Computed values

compound, space group, case, theory, remark, result
Rb3CrO8, I-42m, "Mn substituting for Cr, 1 in 4", r2SCAN+rVV10, -, total spin moment m_s of the cell 5 μ_B; maximum local spin moment 2.605 μ_B
(110)-oriented Fe4Al3Si surface, "P4/mmm, tetragonal", 4.0 Å thin film, PBEsol, -, E_surf 2.2 J/m²
(001)-oriented Na2Li2IrO4 surface, "C2/m, monoclinic", 6.0 Å thin film, LDA, doubtful: it includes the strain energy of another functional's geometry, E_surf 0.6 J/m²
Mn4Rh8Al3Si, "Pm-3m, cubic", -, PBEsol, -, volume per atom 13 Å³ per atom
Sr2ScNbO6, P21/c, "(010) surface, 8.5 Å film", PBEsol, -, electron affinity (EA) 3.1 eV
(100)-oriented VPd2 surface, "Immm, orthorhombic", 9.4 Å thin film, PBEsol, -, E_surf 2.4 J/m²
NiPd2Fe, P4/mmm, -, HSE06, -, theoretical energy gap 0.0 eV
Sr2Rh4BiSb3, C222, "neutral Sr vacancy, 30-atom cell, from the pure elements", r2SCAN, -, formation energy E_f 3.6 eV
ZrTiSe3Te, "P3m1, trigonal", "neutral antisite tellurium on the titanium sublattice, vs. pure elements, 54 atoms/cell", PET-MAD-S 1.6 (machine-learned potential), doubtful: it includes the strain energy of another functional's geometry, formation energy E_f 3.8 eV
Cr2MoCo5, Cmmm, -, optB88-vdW, -, density of states N(E) averaged over approximately E_F ± 0.4 eV 1.346 states/eV per atom
Cd2Sn4SeS5, "Amm2, orthorhombic", -, SevenNet-l3i5 (machine-learned potential), doubtful: it includes the strain energy of another functional's geometry, ΔH_f -0.4 eV/atom
Nb4NiPt, "P4mm, tetragonal", -, HSE06, -, volume per atom 16 Å³ per atom
Mg7Sn, "I4/mmm, tetragonal", -, optB88-vdW, -, density of states N(E) averaged over approximately E_F ± 0.2 eV 0.362 states/eV per atom
Cd2OSe, "I-42d, tetragonal", -, MACE-MPA-0 (machine-learned potential), -, volume per atom 22 Å³ per atom
(110)-oriented V8Ru surface, "I4/mmm, tetragonal", 6.3 Å thin film, r2SCAN+SOC, -, E_vac − E_F 4.9 eV
(101)-oriented Sc3Ru2Al surface, "P4/mmm, tetragonal", 6.1 Å thin film, r2SCAN, doubtful, density of states N(E) averaged over approximately E_F ± 0.2 eV 0.761 states/eV per atom
In2GeGa2Te5, Cm, -, r2SCAN+SOC, -, density of states N(E) averaged over approximately E_F ± 0.4 eV 0.334 states/eV per atom
(11-20)-oriented Al5As3Sb2 surface, "R3m, rhombohedral", 8.3 Å thin film, HSE06, -, theoretical energy gap 1.5 eV
Mg5S3Te2, "Immm, orthorhombic", -, PBEsol, -, bulk modulus B 63 GPa
Mg2SiO4 (magnesium orthosilicate), "P-3m1, trigonal", "tin substituting for silicon, 1 out of 6", MS2, doubtful: it includes the strain energy of another functional's geometry, substitution energy E_sub 4.8 eV
PtNb2Se6, "C2/m, monoclinic", "2D slab, 2L", rVV10, -, cleaving energy 0.5 J/m²
Co2PtPd, P4/mmm, "(110) surface, 7.5 Å film", HSE06, -, theoretical energy gap 0.0 eV
(001)-oriented Ti2IrGe2 surface, "C2/m, monoclinic", 8.4 Å thin film, r2SCAN, -, density of states N(E) averaged over approximately E_F ± 0.2 eV 0.545 states/eV per atom
La2AuZnSi2, "P-6m2, hexagonal", "neutral vacant lanthanum site, vs. pure elements, 24 atoms/cell", MACE-MPA-0 (machine-learned potential), -, formation energy E_f 3.6 eV